| crystal | case | theory | remark | ΔG of the reactant complex vs. separated reactants (25 °C) [kJ mol⁻¹] | ΔG‡(TS1) vs. separated reactants (Si–O formation + H transfer, 25 °C) [kJ mol⁻¹] | free energy of the adduct intermediate relative to the isolated reactants at 25 °C [kJ mol⁻¹] | Gibbs free energy of TS2 (Si–C bond cleavage with 2 H transfers) relative to the separated reactants at 25 °C [kJ mol⁻¹] | free energy of the product complex with respect to the isolated reactants at 25 °C [kJ mol⁻¹] |
|---|---|---|---|---|---|---|---|---|
| aqueous cleavage of the Si-C bond of Si(OH)F2-CH2SiH3 (a cluster model of SiC or SiCO) by water (helped by ethylenediamine) | extra explicit waters: 3, etchant: 1 M, mechanism: associative | LC-ωPBE-D3(BJ)/SMD//B3LYP-D4 | this method missed its lab check | -12.2 | 46.4 | -15.0 | 123.0 | -88.1 |